Simulation summary

1. In₂Al₂As₃Sb in P3m1, Ge_Sb, 1 in every 4 substituted: HSE calculated largest energy gap near the Fermi level 0.696 eV, calculated highest occupied to lowest unoccupied eigenvalue gap 0.000 eV
2. karrooite (magnesium dititanate) in Cmcm, Zn_Ti, 1 in every 12 substituted: GGA-PBEsol calculated largest energy gap near the Fermi level 2.413 eV, calculated highest occupied to lowest unoccupied eigenvalue gap 0.108 eV; vs experiment: undoped MgTi2O5 (Cmcm): band gap = 3.6 eV (298 K)